Calculated properties

* thortveitite-type indium disilicate, interstitial Mn: r²SCAN, against HSE06's band edges defect's deepest level, from the nearer band edge 1.49 eV